First-principles data

At the HSE06 on r2SCAN geometries level, a Zn atom (bonded to 5 O at 1.91 to 2.48 Å) in amorphous Ga-Zn oxide (Ga:Zn = 1:2) (defect-free, quenched sample 4) (remark: such values missed their lab check; a learned potential made the glass) shows a quadrupole coupling C_Q of ⁶⁷Zn of 34.6 MHz. According to r2SCAN, a Zn atom (bonded to 4 O; 2.31 Å from the defect) at interstitial H (charge +1; as a hydroxyl; nearest metals Zn at 2.3 Å, Zn at 2.4 Å, Zn at 2.8 Å, Zn at 2.9 Å and In at 2.9 Å) in amorphous multicomponent oxide with In, Ga and Zn cations in a mole ratio of 1:3:6 (remark: such values missed their lab check; a learned potential made the glass; the sign means little, as η is near 1) has a quadrupole coupling C_Q of ⁶⁷Zn of -15.1 MHz and a field-gradient asymmetry η of 0.98. At the r2SCAN level, a Zn atom (bonded to 4 O at 1.89 to 2.01 Å) in amorphous Ga-Zn-O with Ga:Zn = 1:5 (melt-quench model no. 3, without defects) (remark: such values missed their lab check; a learned potential made the glass) shows a quadrupole coupling C_Q of ⁶⁷Zn of -19.8 MHz and a field-gradient asymmetry η of 0.33. According to HSE06 on r2SCAN geometries, a Zn atom (bonded to 4 O at 1.91 to 2.05 Å) (the higher in coupling of 2 such) in amorphous In-Zn-O with In:Zn = 1:5 (melt-quench model no. 4, without defects) (remark: such values missed their lab check; a learned potential made the glass) has a quadrupole coupling C_Q of ⁶⁷Zn of 23.6 MHz. According to LAK on r2SCAN geometries, a Zn atom (bonded to 4 O; 3.40 Å from the defect) at an O vacancy holding one H (charge -1; as H on metal; the missing O was bonded to 3 Zn; nearest metals Zn at 1.7 Å, Zn at 1.7 Å, Zn at 2.8 Å, Zn at 3.1 Å and In at 3.1 Å) in amorphous In-Zn oxide (In:Zn = 1:2) (remark: such values missed their lab check; a learned potential made the glass; it may ionize in a larger cell; metals trap two of the electrons, and in HSE06 such forms are almost never as stable as charge +1; includes a lasting rearrangement of the glass; the sign means little, as η is near 1) has a quadrupole coupling C_Q of ⁶⁷Zn of -14.2 MHz.